Calculated properties

amorphous InGaZnO4, Ga atom (bonded to 4 O; 2.85 Å from the defect) at interstitial H (charge +1; as a hydroxyl; nearest metals Ga at 2.3 Å, In at 2.7 Å, In at 2.8 Å, Ga at 2.8 Å and In at 3.0 Å) / r2SCAN (remark: such values missed their lab check; a learned potential made the glass) / C_Q(⁷¹Ga) -19.6 MHz / quadrupole asymmetry parameter η 0.22